PBEsol run on Bi [P63/mmc], (11-20) surface, 10.7 Å film finished: surface energy per unit area = 0.24 J/m² [experimental value: Bi (phase not stated): mean surface energy = 0.55 J/m² (523 K)]
rVV10 run on In₂HfSe₃ [P2₁/m] (remark: without LO-TO splitting) finished: highest-frequency Γ mode without LO–TO splitting = 184 cm^-1